First-principles data

Calculations on HfV3C4 (Pm-3m, No. 221) with DFT (PBEsol) yield a longitudinal sound velocity vl (polycrystalline) of 8.385 km s⁻¹, a transverse elastic wave velocity in the polycrystal of 5.059 km s⁻¹ and an elastic Debye temperature θD of 781.2 K. Calculations on BaSrHgAs2 (Cmc21) with DFT (PBEsol) yield an incompressibility of 42 GPa.